Relaxed structures from a DFT study of these cases:
- a 2-atom Co cluster on TiN(111), with a full layer of O in the places of the next N, and H on one O in three
- a single Co adatom on TiN(111), with a full layer of O in the places of the next N, and H on one O in three
- a 3-atom Co cluster on TiN(111), with a full layer of O in the places of the next N, and H on one O in three
- a 4-atom Co cluster on TiN(111), with a full layer of O in the places of the next N, and H on one O in three
- a 5-atom Co cluster on TiN(111), with a full layer of O in the places of the next N, and H on one O in three
- a 6-atom Co cluster on TiN(111), with a full layer of O in the places of the next N, and H on one O in three

They can include metastable forms and reference structures, such as a clean host or a free molecule. Learned potentials proposed many of the starting structures, and made any amorphous part.

A slab (CoH4N36O24Ti48, net moment 2.1 μB), relaxed in r2SCAN+rVV10 with the first 48 atoms held:
113
Lattice="10.3475 0 0 -5.1737 8.9612 0 0 0 28.8" pbc="T T F"
O 4.307 1.491 2
O 9.481 1.491 2
O 1.72 2.984 2
O 6.894 2.984 2
O -0.866 4.478 2
O 4.307 4.478 2
O 1.72 5.971 2
O 6.894 5.971 2
O -0.866 7.465 2
O 4.307 7.465 2
O -3.454 8.958 2
O 1.72 8.958 2
Ti 0.858 1.491 2.95
Ti 6.032 1.491 2.95
Ti 3.445 2.984 2.95
Ti 8.618 2.984 2.95
Ti 0.858 4.478 2.95
Ti 6.032 4.478 2.95
Ti -1.729 5.971 2.95
Ti 3.445 5.971 2.95
Ti 0.858 7.465 2.95
Ti 6.031 7.465 2.95
Ti -1.729 8.958 2.95
Ti 3.445 8.958 2.95
N 2.583 1.491 4.17
N 7.756 1.491 4.17
N -0.004 2.984 4.17
N 5.17 2.984 4.17
N 2.583 4.478 4.17
N 7.756 4.478 4.17
N -0.004 5.971 4.17
N 5.17 5.971 4.17
N -2.591 7.465 4.17
N 2.583 7.465 4.17
N -0.004 8.958 4.17
N 5.17 8.958 4.17
Ti 4.307 1.491 5.389
Ti 9.481 1.491 5.389
Ti 1.72 2.984 5.389
Ti 6.894 2.984 5.389
Ti -0.866 4.478 5.389
Ti 4.307 4.478 5.389
Ti 1.72 5.971 5.389
Ti 6.894 5.971 5.389
Ti -0.866 7.465 5.389
Ti 4.307 7.465 5.389
Ti -3.454 8.958 5.389
Ti 1.72 8.958 5.389
N 0.857 1.497 6.613
N 6.029 1.491 6.617
N 3.446 2.986 6.615
N 8.62 2.982 6.615
N 0.855 4.478 6.617
N 6.031 4.471 6.613
N -1.73 5.972 6.618
N 3.446 5.974 6.612
N -4.31 7.465 6.613
N 0.861 7.465 6.617
N -1.73 8.958 6.618
N 3.446 8.956 6.612
Ti 0.003 0.002 7.836
Ti 2.581 1.495 7.842
Ti 7.754 1.484 7.84
Ti 2.581 4.484 7.841
Ti 7.755 4.473 7.842
Ti -0.008 5.976 7.849
Ti 5.176 5.966 7.836
Ti 2.588 7.465 7.848
Ti -0.008 8.953 7.849
Ti -0.005 2.988 7.858
Ti 5.169 2.982 7.858
Ti -2.583 7.466 7.86
N -0.859 1.503 9.071
N 4.31 1.498 9.075
N 1.706 2.991 9.075
N 6.88 2.979 9.074
N -0.864 4.471 9.075
N 4.315 4.466 9.07
N -3.445 5.976 9.064
N 1.731 5.979 9.068
N -0.88 7.465 9.081
N 4.295 7.465 9.06
N -3.445 8.954 9.064
N 1.731 8.951 9.068
Ti 3.462 0.089 10.233
Ti -1.712 5.88 10.233
Ti 3.491 5.9 10.25
Ti 0.821 7.466 10.196
Ti 5.944 7.466 10.201
Ti 8.664 0.071 10.251
Ti 0.896 1.417 10.256
Ti 6.082 1.436 10.252
Ti 3.362 2.991 10.256
Ti 8.536 2.98 10.255
Ti 0.907 4.534 10.254
Ti 6.068 4.553 10.257
O 2.58 1.499 11.288
O 7.763 1.486 11.283
O 2.589 4.483 11.284
O 7.753 4.47 11.288
O 5.177 5.983 11.278
O 5.176 8.948 11.278
O 5.177 0.051 11.374
O -0.003 2.977 11.386
O 5.171 2.992 11.386
O 0.004 5.918 11.374
O 2.592 7.465 11.388
O -2.639 7.464 11.567
H 0.001 2.977 12.348
H 5.175 2.989 12.348
Co -0.702 7.465 12.25
H 2.659 7.464 12.347
H -3.199 7.459 12.357

A slab (CoH4N36O24Ti48, net moment 2.7 μB), relaxed in r2SCAN+rVV10 with the first 48 atoms held:
113
Lattice="10.3475 0 0 -5.1737 8.9612 0 0 0 28.8" pbc="T T F"
O 4.307 1.491 2
O 9.481 1.491 2
O 1.72 2.984 2
O 6.894 2.984 2
O -0.866 4.478 2
O 4.307 4.478 2
O 1.72 5.971 2
O 6.894 5.971 2
O -0.866 7.465 2
O 4.307 7.465 2
O -3.454 8.958 2
O 1.72 8.958 2
Ti 0.858 1.491 2.95
Ti 6.032 1.491 2.95
Ti 3.445 2.984 2.95
Ti 8.618 2.984 2.95
Ti 0.858 4.478 2.95
Ti 6.032 4.478 2.95
Ti -1.729 5.971 2.95
Ti 3.445 5.971 2.95
Ti 0.858 7.465 2.95
Ti 6.031 7.465 2.95
Ti -1.729 8.958 2.95
Ti 3.445 8.958 2.95
N 2.583 1.491 4.17
N 7.756 1.491 4.17
N -0.004 2.984 4.17
N 5.17 2.984 4.17
N 2.583 4.478 4.17
N 7.756 4.478 4.17
N -0.004 5.971 4.17
N 5.17 5.971 4.17
N -2.591 7.465 4.17
N 2.583 7.465 4.17
N -0.004 8.958 4.17
N 5.17 8.958 4.17
Ti 4.307 1.491 5.389
Ti 9.481 1.491 5.389
Ti 1.72 2.984 5.389
Ti 6.894 2.984 5.389
Ti -0.866 4.478 5.389
Ti 4.307 4.478 5.389
Ti 1.72 5.971 5.389
Ti 6.894 5.971 5.389
Ti -0.866 7.465 5.389
Ti 4.307 7.465 5.389
Ti -3.454 8.958 5.389
Ti 1.72 8.958 5.389
N 0.85 1.493 6.616
N 6.031 1.49 6.611
N 3.444 2.984 6.611
N 8.617 2.983 6.611
N 0.855 4.474 6.617
N 6.032 4.477 6.611
N -1.729 5.977 6.612
N 3.445 5.97 6.611
N -4.31 7.467 6.612
N 0.865 7.459 6.616
N -1.729 8.959 6.614
N 3.444 8.953 6.617
Ti 2.569 1.492 7.828
Ti 7.759 1.482 7.832
Ti -0.022 2.986 7.85
Ti 5.167 2.98 7.84
Ti -2.581 4.483 7.827
Ti 2.574 4.476 7.832
Ti -0.014 5.967 7.847
Ti 5.169 5.983 7.827
Ti 2.593 7.45 7.85
Ti 0.004 8.947 7.828
Ti 5.171 8.948 7.847
Ti -2.589 7.469 7.852
N 6.891 2.961 9.041
N 4.289 4.463 9.041
N 6.891 0.002 9.078
N -0.862 1.508 9.074
N 4.31 1.496 9.064
N 1.726 2.984 9.078
N -0.858 4.465 9.073
N -3.45 5.977 9.061
N 1.734 5.984 9.074
N -0.877 7.467 9.065
N 4.292 7.466 9.073
N -3.446 8.951 9.064
Ti 3.479 0.057 10.24
Ti 6.02 4.457 10.175
Ti -1.678 5.917 10.232
Ti 5.959 7.481 10.232
Ti 8.653 0.072 10.252
Ti 0.903 1.425 10.25
Ti 6.034 1.489 10.336
Ti 3.443 2.985 10.337
Ti 8.535 3.001 10.254
Ti 0.906 4.545 10.252
Ti 3.501 5.907 10.255
Ti 0.779 7.471 10.251
O 5.174 0.001 11.263
O 10.343 0 11.264
O 2.583 1.497 11.263
O 7.747 1.494 11.269
O 5.176 2.995 11.255
O 2.589 4.471 11.269
O 7.718 4.497 11.344
O 5.207 5.948 11.343
O -0.002 5.972 11.265
O -0.008 2.985 11.384
O -2.593 7.461 11.407
O 2.585 7.462 11.384
H 0.001 2.976 12.347
H 2.574 7.465 12.347
H -2.552 7.536 12.373
Co 6.54 5.357 12.683
H -3.456 5.996 14.055

A slab (CoH4N36O24Ti48, net moment 2 μB), relaxed in RPBE with the first 48 atoms held:
113
Lattice="10.3475 0 0 -5.1737 8.9612 0 0 0 28.8" pbc="T T F"
O 4.307 1.491 2
O 9.481 1.491 2
O 1.72 2.984 2
O 6.894 2.984 2
O -0.866 4.478 2
O 4.307 4.478 2
O 1.72 5.971 2
O 6.894 5.971 2
O -0.866 7.465 2
O 4.307 7.465 2
O -3.454 8.958 2
O 1.72 8.958 2
Ti 0.858 1.491 2.95
Ti 6.032 1.491 2.95
Ti 3.445 2.984 2.95
Ti 8.619 2.984 2.95
Ti 0.858 4.478 2.95
Ti 6.032 4.478 2.95
Ti -1.729 5.971 2.95
Ti 3.445 5.971 2.95
Ti 0.858 7.465 2.95
Ti 6.031 7.465 2.95
Ti -1.729 8.958 2.95
Ti 3.445 8.958 2.95
N 2.583 1.491 4.17
N 7.756 1.491 4.17
N -0.004 2.984 4.17
N 5.17 2.984 4.17
N 2.583 4.478 4.17
N 7.756 4.478 4.17
N -0.004 5.971 4.17
N 5.17 5.971 4.17
N -2.591 7.465 4.17
N 2.583 7.465 4.17
N -0.004 8.958 4.17
N 5.17 8.958 4.17
Ti 4.307 1.491 5.389
Ti 9.481 1.491 5.389
Ti 1.72 2.984 5.389
Ti 6.894 2.984 5.389
Ti -0.866 4.478 5.389
Ti 4.307 4.478 5.389
Ti 1.72 5.971 5.389
Ti 6.894 5.971 5.389
Ti -0.866 7.465 5.389
Ti 4.307 7.465 5.389
Ti -3.454 8.958 5.389
Ti 1.72 8.958 5.389
N 0.857 1.497 6.646
N 6.029 1.491 6.649
N 3.446 2.985 6.648
N 8.62 2.983 6.648
N 0.855 4.478 6.649
N 6.031 4.472 6.646
N 3.447 5.974 6.645
N -4.31 7.465 6.647
N 0.862 7.465 6.649
N 3.447 8.956 6.645
N -1.73 5.972 6.65
N -1.73 8.958 6.65
Ti 0.003 0.001 7.893
Ti 2.58 1.496 7.897
Ti 7.755 1.485 7.895
Ti -0.004 2.985 7.902
Ti 5.17 2.983 7.902
Ti 2.581 4.483 7.895
Ti 7.753 4.472 7.897
Ti -0.008 5.978 7.902
Ti 5.177 5.968 7.892
Ti -2.582 7.465 7.909
Ti 2.59 7.465 7.892
Ti -0.008 8.952 7.902
N -0.859 1.504 9.144
N 1.704 2.992 9.149
N 6.877 2.976 9.149
N 4.315 4.465 9.144
N -3.444 5.976 9.141
N 1.729 5.981 9.142
N -0.876 7.465 9.149
N 4.298 7.465 9.133
N 1.729 8.948 9.142
N -3.444 8.954 9.141
N 4.307 1.492 9.15
N -0.866 4.476 9.15
Ti 3.462 0.08 10.332
Ti 8.662 0.067 10.34
Ti 6.081 1.437 10.346
Ti 3.365 2.991 10.348
Ti 8.538 2.977 10.348
Ti 0.907 4.531 10.346
Ti -1.712 5.889 10.333
Ti 3.489 5.901 10.341
Ti 0.816 7.465 10.293
Ti 5.949 7.465 10.302
Ti 0.895 1.418 10.352
Ti 6.069 4.55 10.351
O 2.583 1.499 11.406
O 7.763 1.487 11.404
O 2.589 4.481 11.404
O 7.756 4.469 11.406
O 5.17 5.979 11.399
O 5.17 8.951 11.398
O 5.187 0.056 11.514
O -0.003 2.975 11.522
O 5.171 2.994 11.522
O 0.014 5.913 11.514
O 2.594 7.465 11.52
O -2.704 7.462 11.789
Co -0.765 7.465 12.326
H -0.004 2.978 12.49
H 5.17 2.991 12.49
H 2.661 7.465 12.486
H -3.272 7.456 12.58

A slab (Co2H4N36O24Ti48, net moment 4.8 μB), relaxed in r2SCAN+rVV10 with the first 48 atoms held:
114
Lattice="10.3475 0 0 -5.1737 8.9612 0 0 0 28.8" pbc="T T F"
O 4.307 1.491 2
O 9.481 1.491 2
O 1.72 2.984 2
O 6.894 2.984 2
O -0.866 4.478 2
O 4.307 4.478 2
O 1.72 5.971 2
O 6.894 5.971 2
O -0.866 7.465 2
O 4.307 7.465 2
O -3.454 8.958 2
O 1.72 8.958 2
Ti 0.858 1.491 2.95
Ti 6.032 1.491 2.95
Ti 3.445 2.984 2.95
Ti 8.618 2.984 2.95
Ti 0.858 4.478 2.95
Ti 6.032 4.478 2.95
Ti -1.729 5.971 2.95
Ti 3.445 5.971 2.95
Ti 0.858 7.465 2.95
Ti 6.031 7.465 2.95
Ti -1.729 8.958 2.95
Ti 3.445 8.958 2.95
N 2.583 1.491 4.17
N 7.756 1.491 4.17
N -0.004 2.984 4.17
N 5.17 2.984 4.17
N 2.583 4.478 4.17
N 7.756 4.478 4.17
N -0.004 5.971 4.17
N 5.17 5.971 4.17
N -2.591 7.465 4.17
N 2.583 7.465 4.17
N -0.004 8.958 4.17
N 5.17 8.958 4.17
Ti 4.307 1.491 5.389
Ti 9.481 1.491 5.389
Ti 1.72 2.984 5.389
Ti 6.894 2.984 5.389
Ti -0.866 4.478 5.389
Ti 4.307 4.478 5.389
Ti 1.72 5.971 5.389
Ti 6.894 5.971 5.389
Ti -0.866 7.465 5.389
Ti 4.307 7.465 5.389
Ti -3.454 8.958 5.389
Ti 1.72 8.958 5.389
N 0.859 1.493 6.616
N 6.031 1.492 6.616
N 3.447 2.984 6.615
N 8.622 2.983 6.614
N 0.855 4.477 6.615
N 6.028 4.473 6.614
N -1.731 5.974 6.614
N 3.442 5.973 6.614
N 0.86 7.467 6.617
N 6.036 7.463 6.615
N -1.73 8.956 6.617
N 3.446 8.955 6.615
Ti 5.166 0.001 7.847
Ti 2.588 1.489 7.848
Ti 7.757 1.486 7.843
Ti 2.58 4.474 7.842
Ti 7.756 4.478 7.834
Ti -0.006 5.976 7.841
Ti 5.17 5.971 7.837
Ti 5.173 8.959 7.84
Ti -0.002 2.983 7.854
Ti 5.165 2.976 7.862
Ti -2.59 7.467 7.859
Ti 2.58 7.466 7.857
N -0.867 1.5 9.064
N 4.314 1.501 9.074
N 1.706 2.987 9.069
N 6.884 2.988 9.063
N -0.862 4.467 9.069
N 4.316 4.471 9.065
N -3.448 5.981 9.071
N 1.729 5.976 9.065
N -0.875 7.459 9.068
N 4.297 7.464 9.071
N -3.454 8.948 9.068
N 1.729 8.946 9.071
Ti 3.467 0.04 10.208
Ti 0.867 1.431 10.228
Ti 6.082 1.442 10.228
Ti 3.376 3.003 10.228
Ti 8.535 2.98 10.25
Ti 0.799 7.442 10.232
Ti 8.664 0.067 10.256
Ti 6.071 4.546 10.253
Ti 0.896 4.551 10.255
Ti -1.691 5.898 10.255
Ti 3.484 5.897 10.252
Ti 5.95 7.463 10.259
O 2.55 1.514 11.347
O 7.758 1.489 11.28
O 2.579 4.477 11.281
O 7.756 4.474 11.272
O -0.008 5.973 11.283
O 5.167 5.969 11.273
O -5.171 8.959 11.287
O -0.016 2.991 11.388
O 5.174 2.986 11.383
O -2.599 7.452 11.38
O 2.594 7.459 11.388
O 0.029 8.942 11.364
H -0.08 3.024 12.348
H 5.183 2.963 12.349
H 2.638 7.435 12.349
H -2.537 7.494 12.348
Co 4.689 0.171 13.163
Co 2.825 1.183 13.211

A slab (Co2H4N36O24Ti48, net moment 4.6 μB), relaxed in r2SCAN+rVV10 with the first 48 atoms held:
114
Lattice="10.3475 0 0 -5.1737 8.9612 0 0 0 28.8" pbc="T T F"
O 4.307 1.491 2
O 9.481 1.491 2
O 1.72 2.984 2
O 6.894 2.984 2
O -0.866 4.478 2
O 4.307 4.478 2
O 1.72 5.971 2
O 6.894 5.971 2
O -0.866 7.465 2
O 4.307 7.465 2
O -3.454 8.958 2
O 1.72 8.958 2
Ti 0.858 1.491 2.95
Ti 6.032 1.491 2.95
Ti 3.445 2.984 2.95
Ti 8.618 2.984 2.95
Ti 0.858 4.478 2.95
Ti 6.032 4.478 2.95
Ti -1.729 5.971 2.95
Ti 3.445 5.971 2.95
Ti 0.858 7.465 2.95
Ti 6.031 7.465 2.95
Ti -1.729 8.958 2.95
Ti 3.445 8.958 2.95
N 2.583 1.491 4.17
N 7.756 1.491 4.17
N -0.004 2.984 4.17
N 5.17 2.984 4.17
N 2.583 4.478 4.17
N 7.756 4.478 4.17
N -0.004 5.971 4.17
N 5.17 5.971 4.17
N -2.591 7.465 4.17
N 2.583 7.465 4.17
N -0.004 8.958 4.17
N 5.17 8.958 4.17
Ti 4.307 1.491 5.389
Ti 9.481 1.491 5.389
Ti 1.72 2.984 5.389
Ti 6.894 2.984 5.389
Ti -0.866 4.478 5.389
Ti 4.307 4.478 5.389
Ti 1.72 5.971 5.389
Ti 6.894 5.971 5.389
Ti -0.866 7.465 5.389
Ti 4.307 7.465 5.389
Ti -3.454 8.958 5.389
Ti 1.72 8.958 5.389
N 0.856 1.494 6.614
N 6.03 1.493 6.614
N 3.448 2.984 6.614
N 8.623 2.981 6.615
N 0.856 4.474 6.614
N 6.03 4.474 6.612
N -1.73 5.972 6.614
N 3.44 5.973 6.615
N 0.862 7.464 6.614
N 6.033 7.464 6.614
N -1.73 8.956 6.614
N 3.443 8.955 6.614
Ti 2.581 1.492 7.833
Ti 7.75 1.485 7.841
Ti 2.581 4.469 7.841
Ti 7.756 4.473 7.837
Ti -0.003 5.967 7.835
Ti 5.166 5.969 7.837
Ti -2.592 7.462 7.848
Ti -0.002 8.958 7.833
Ti 5.166 8.957 7.835
Ti 0.001 2.982 7.862
Ti 5.169 2.982 7.855
Ti 2.578 7.468 7.861
N -0.853 1.499 9.076
N 4.314 1.502 9.066
N 1.708 2.983 9.075
N 6.887 2.985 9.064
N -0.86 4.466 9.071
N 4.312 4.472 9.064
N -3.45 5.977 9.066
N 1.721 5.987 9.076
N -0.875 7.451 9.053
N 4.294 7.464 9.071
N -3.461 8.944 9.053
N 1.726 8.947 9.075
Ti 3.465 0.031 10.176
Ti 6.098 1.437 10.233
Ti 3.365 3.015 10.232
Ti 6.068 4.54 10.241
Ti -1.692 5.896 10.25
Ti 5.948 7.46 10.25
Ti 8.669 0.067 10.255
Ti 0.913 1.42 10.259
Ti 8.539 2.986 10.257
Ti 0.893 4.556 10.255
Ti 3.487 5.903 10.257
Ti 0.77 7.477 10.259
O 5.154 0.015 11.35
O 7.761 1.491 11.277
O 2.58 4.482 11.277
O 7.753 4.478 11.273
O -0.012 5.977 11.275
O 5.171 5.969 11.273
O -5.169 8.954 11.276
O 2.605 1.486 11.35
O -0.001 2.982 11.385
O 5.165 2.976 11.412
O -2.593 7.462 11.385
O 2.579 7.466 11.385
H 0 2.982 12.348
H -2.622 7.411 12.348
H 2.578 7.468 12.348
H 5.235 3.096 12.373
Co 4.012 0.981 12.644
Co 4.252 1.393 14.742

A slab (Co2H4N36O24Ti48, net moment 4.6 μB), relaxed in r2SCAN+rVV10 with the first 48 atoms held:
114
Lattice="10.3475 0 0 -5.1737 8.9612 0 0 0 28.8" pbc="T T F"
O 4.307 1.491 2
O 9.481 1.491 2
O 1.72 2.984 2
O 6.894 2.984 2
O -0.866 4.478 2
O 4.307 4.478 2
O 1.72 5.971 2
O 6.894 5.971 2
O -0.866 7.465 2
O 4.307 7.465 2
O -3.454 8.958 2
O 1.72 8.958 2
Ti 0.858 1.491 2.95
Ti 6.032 1.491 2.95
Ti 3.445 2.984 2.95
Ti 8.618 2.984 2.95
Ti 0.858 4.478 2.95
Ti 6.032 4.478 2.95
Ti -1.729 5.971 2.95
Ti 3.445 5.971 2.95
Ti 0.858 7.465 2.95
Ti 6.031 7.465 2.95
Ti -1.729 8.958 2.95
Ti 3.445 8.958 2.95
N 2.583 1.491 4.17
N 7.756 1.491 4.17
N -0.004 2.984 4.17
N 5.17 2.984 4.17
N 2.583 4.478 4.17
N 7.756 4.478 4.17
N -0.004 5.971 4.17
N 5.17 5.971 4.17
N -2.591 7.465 4.17
N 2.583 7.465 4.17
N -0.004 8.958 4.17
N 5.17 8.958 4.17
Ti 4.307 1.491 5.389
Ti 9.481 1.491 5.389
Ti 1.72 2.984 5.389
Ti 6.894 2.984 5.389
Ti -0.866 4.478 5.389
Ti 4.307 4.478 5.389
Ti 1.72 5.971 5.389
Ti 6.894 5.971 5.389
Ti -0.866 7.465 5.389
Ti 4.307 7.465 5.389
Ti -3.454 8.958 5.389
Ti 1.72 8.958 5.389
N 0.856 1.494 6.614
N 6.03 1.494 6.614
N 3.448 2.984 6.614
N 8.623 2.981 6.616
N 0.857 4.475 6.615
N 6.03 4.475 6.613
N -1.73 5.973 6.614
N 3.44 5.974 6.616
N 0.862 7.464 6.614
N 6.034 7.464 6.614
N -1.729 8.957 6.615
N 3.443 8.956 6.615
Ti 2.58 1.493 7.834
Ti 7.749 1.486 7.842
Ti 2.583 4.469 7.842
Ti 7.758 4.473 7.836
Ti -0.006 5.97 7.838
Ti 5.165 5.97 7.836
Ti 0 8.958 7.834
Ti 5.169 8.956 7.837
Ti 0.002 2.983 7.863
Ti 5.17 2.985 7.857
Ti -2.591 7.465 7.852
Ti 2.578 7.469 7.863
N -0.853 1.5 9.077
N 4.314 1.503 9.066
N 1.708 2.985 9.076
N 6.887 2.987 9.066
N -0.859 4.466 9.072
N 4.313 4.473 9.066
N -3.449 5.979 9.066
N 1.722 5.988 9.077
N -0.874 7.451 9.053
N 4.294 7.466 9.072
N -3.461 8.945 9.053
N 1.727 8.948 9.076
Ti 3.464 0.031 10.175
Ti 6.096 1.437 10.233
Ti 3.366 3.013 10.233
Ti 6.069 4.543 10.245
Ti -1.69 5.898 10.249
Ti 5.949 7.462 10.249
Ti 8.67 0.07 10.26
Ti 0.914 1.422 10.257
Ti 8.539 2.989 10.255
Ti 0.896 4.559 10.26
Ti 3.489 5.905 10.255
Ti 0.771 7.479 10.257
O 7.762 1.492 11.277
O 2.581 4.483 11.277
O 7.754 4.479 11.273
O -0.011 5.977 11.277
O 5.172 5.97 11.273
O -5.169 8.955 11.277
O 5.153 0.017 11.352
O 2.608 1.486 11.352
O 0 2.983 11.384
O 5.167 2.979 11.41
O -2.593 7.462 11.386
O 2.58 7.467 11.384
H -0.002 2.975 12.347
H -2.628 7.401 12.348
H 2.574 7.461 12.347
H 5.227 3.086 12.373
Co 3.997 0.953 12.653
Co 4.212 1.343 14.756

A slab (Co2H4N36O24Ti48, net moment 3.2 μB), relaxed in r2SCAN+rVV10 with the first 48 atoms held:
114
Lattice="10.3475 0 0 -5.1737 8.9612 0 0 0 28.8" pbc="T T F"
O 4.307 1.491 2
O 9.481 1.491 2
O 1.72 2.984 2
O 6.894 2.984 2
O -0.866 4.478 2
O 4.307 4.478 2
O 1.72 5.971 2
O 6.894 5.971 2
O -0.866 7.465 2
O 4.307 7.465 2
O -3.454 8.958 2
O 1.72 8.958 2
Ti 0.858 1.491 2.95
Ti 6.032 1.491 2.95
Ti 3.445 2.984 2.95
Ti 8.618 2.984 2.95
Ti 0.858 4.478 2.95
Ti 6.032 4.478 2.95
Ti -1.729 5.971 2.95
Ti 3.445 5.971 2.95
Ti 0.858 7.465 2.95
Ti 6.031 7.465 2.95
Ti -1.729 8.958 2.95
Ti 3.445 8.958 2.95
N 2.583 1.491 4.17
N 7.756 1.491 4.17
N -0.004 2.984 4.17
N 5.17 2.984 4.17
N 2.583 4.478 4.17
N 7.756 4.478 4.17
N -0.004 5.971 4.17
N 5.17 5.971 4.17
N -2.591 7.465 4.17
N 2.583 7.465 4.17
N -0.004 8.958 4.17
N 5.17 8.958 4.17
Ti 4.307 1.491 5.389
Ti 9.481 1.491 5.389
Ti 1.72 2.984 5.389
Ti 6.894 2.984 5.389
Ti -0.866 4.478 5.389
Ti 4.307 4.478 5.389
Ti 1.72 5.971 5.389
Ti 6.894 5.971 5.389
Ti -0.866 7.465 5.389
Ti 4.307 7.465 5.389
Ti -3.454 8.958 5.389
Ti 1.72 8.958 5.389
N 0.864 1.493 6.611
N 6.034 1.497 6.614
N -1.723 2.986 6.614
N 3.453 2.987 6.614
N 0.86 4.473 6.614
N 6.033 4.478 6.613
N -1.729 5.968 6.614
N 3.442 5.971 6.611
N 0.855 7.464 6.61
N 6.032 7.465 6.61
N -1.727 8.957 6.61
N 3.441 8.96 6.611
Ti 5.175 0.008 7.824
Ti 10.341 0.007 7.817
Ti 2.594 1.497 7.834
Ti 7.763 1.506 7.841
Ti 0.006 2.973 7.842
Ti 2.586 4.473 7.846
Ti 7.755 4.463 7.847
Ti 0.001 5.965 7.828
Ti 5.167 5.969 7.825
Ti -2.584 7.463 7.832
Ti 2.578 7.462 7.838
Ti 5.186 2.991 7.851
N -3.432 8.954 9.049
N 1.723 8.953 9.048
N -0.863 1.498 9.071
N 4.301 1.487 9.07
N 1.701 2.978 9.066
N 6.875 2.995 9.077
N -0.874 4.473 9.077
N 4.308 4.483 9.078
N -3.437 5.974 9.055
N 1.723 5.979 9.057
N -0.863 7.465 9.068
N 4.315 7.462 9.054
Ti 8.634 0.008 10.217
Ti 0.901 1.425 10.237
Ti 6.047 1.446 10.216
Ti 3.364 2.983 10.246
Ti 0.892 4.539 10.247
Ti -4.293 7.466 10.249
Ti 3.473 0.002 10.331
Ti 8.537 2.986 10.257
Ti 6.059 4.554 10.257
Ti 3.422 5.949 10.275
Ti -1.727 5.967 10.33
Ti 0.832 7.447 10.274
O -2.584 7.465 11.245
O 2.593 1.484 11.26
O 2.581 4.472 11.259
O 7.758 4.484 11.269
O -0.011 5.963 11.257
O 5.17 6.018 11.334
O 2.558 7.466 11.304
O -5.141 8.93 11.289
O 0.019 8.957 11.277
O 7.728 1.483 11.361
O -0.004 2.973 11.385
O 5.158 2.993 11.384
H 0.019 2.981 12.348
H 5.134 3.005 12.347
Co 4.537 7.476 12.552
Co 7.869 0.044 12.666
H 4.078 6.528 13.582
H 4.001 8.545 13.615

A slab (Co2H4N36O24Ti48, net moment 4.7 μB), relaxed in RPBE with the first 48 atoms held:
114
Lattice="10.3475 0 0 -5.1737 8.9612 0 0 0 28.8" pbc="T T F"
O 4.307 1.491 2
O 9.481 1.491 2
O 1.72 2.984 2
O 6.894 2.984 2
O -0.866 4.478 2
O 4.307 4.478 2
O 1.72 5.971 2
O 6.894 5.971 2
O -0.866 7.465 2
O 4.307 7.465 2
O -3.454 8.958 2
O 1.72 8.958 2
Ti 0.858 1.491 2.95
Ti 6.032 1.491 2.95
Ti 3.445 2.984 2.95
Ti 8.619 2.984 2.95
Ti 0.858 4.478 2.95
Ti 6.032 4.478 2.95
Ti -1.729 5.971 2.95
Ti 3.445 5.971 2.95
Ti 0.858 7.465 2.95
Ti 6.031 7.465 2.95
Ti -1.729 8.958 2.95
Ti 3.445 8.958 2.95
N 2.583 1.491 4.17
N 7.756 1.491 4.17
N -0.004 2.984 4.17
N 5.17 2.984 4.17
N 2.583 4.478 4.17
N 7.756 4.478 4.17
N -0.004 5.971 4.17
N 5.17 5.971 4.17
N -2.591 7.465 4.17
N 2.583 7.465 4.17
N -0.004 8.958 4.17
N 5.17 8.958 4.17
Ti 4.307 1.491 5.389
Ti 9.481 1.491 5.389
Ti 1.72 2.984 5.389
Ti 6.894 2.984 5.389
Ti -0.866 4.478 5.389
Ti 4.307 4.478 5.389
Ti 1.72 5.971 5.389
Ti 6.894 5.971 5.389
Ti -0.866 7.465 5.389
Ti 4.307 7.465 5.389
Ti -3.454 8.958 5.389
Ti 1.72 8.958 5.389
N 0.86 1.493 6.648
N 6.031 1.492 6.647
N 3.447 2.984 6.647
N 8.622 2.983 6.647
N 0.855 4.477 6.647
N 6.029 4.473 6.646
N -1.731 5.975 6.647
N 3.442 5.973 6.647
N 0.86 7.468 6.648
N 6.036 7.464 6.647
N -1.73 8.957 6.649
N 3.446 8.955 6.647
Ti 5.167 0.001 7.899
Ti 2.588 1.49 7.899
Ti 7.755 1.486 7.896
Ti -0.001 2.983 7.904
Ti 5.165 2.977 7.911
Ti 2.58 4.474 7.896
Ti 7.756 4.479 7.889
Ti -0.006 5.976 7.894
Ti 5.171 5.972 7.89
Ti -2.589 7.468 7.909
Ti 2.58 7.467 7.905
Ti 5.174 8.959 7.894
N -0.863 1.5 9.139
N 4.313 1.501 9.146
N 1.706 2.987 9.144
N 6.884 2.987 9.138
N -0.862 4.469 9.143
N 4.315 4.47 9.138
N -3.448 5.981 9.144
N 1.727 5.979 9.139
N -0.875 7.461 9.142
N 4.297 7.464 9.143
N -3.452 8.949 9.142
N 1.73 8.947 9.144
Ti 3.47 0.041 10.303
Ti 8.664 0.066 10.347
Ti 0.876 1.43 10.328
Ti 6.078 1.44 10.323
Ti 3.377 2.999 10.323
Ti 8.537 2.981 10.341
Ti 6.071 4.546 10.348
Ti 0.895 4.551 10.347
Ti -1.691 5.902 10.35
Ti 3.484 5.899 10.341
Ti 0.797 7.45 10.328
Ti 5.953 7.463 10.35
O 7.759 1.489 11.398
O 2.58 4.479 11.398
O 7.757 4.475 11.393
O -0.006 5.973 11.402
O 5.167 5.97 11.393
O 5.172 8.957 11.402
O 2.562 1.507 11.495
O -0.016 2.991 11.52
O 5.174 2.991 11.507
O -2.596 7.455 11.508
O 2.595 7.457 11.52
O 0.02 8.948 11.495
H 5.139 2.929 12.479
H -0.07 3.017 12.487
H 2.648 7.421 12.487
H -2.537 7.556 12.479
Co 4.75 0.181 13.379
Co 2.947 1.218 13.38
